Q: What does r2SCAN+rVV10 give for ZnHgPb2S4 [Cm, monoclinic]?
A: The hole mass (harmonic mean over directions) is 1.024 m_e.